Simulation summary

HSE06 predicts that SrAs2O6 in P-31m has a calculated least direct gap of 5.99 eV, a calculated band gap with spin-orbit coupling of 5.72 eV, a density of 4.96 g/cm³ and an energy above competing phases of -80 meV/atom.
r²SCAN gives IrSb6O12 in No. 148 a volume of 15.9 Å³ per atom.